## single Nb adatom on the Si-terminated (10-12) surface of C40-NbSi2, ideal bulk truncation, energetically most favorable termination
RPBE results
remark: not checked against measurements; its lowest form is Nb on Si's site plus Si adatom; uses lower magnetic states in which it wasn't relaxed; this ideal face wouldn't be stable in equilibrium
effective formation energy (stoichiometric bulk reference, 300 °C): 1.31 eV

## Si adatom on the Si-terminated (112) surface of C11b MoSi2, topmost atoms moved to the most favorable positions found, as-cut periodicity retained
RPBE results
remark: not checked against measurements; may depend on the cell's size; this form of the face wouldn't be stable in equilibrium; may not be converged with the cell's size
effective formation energy (stoichiometric bulk reference, 300 °C): 0.04 eV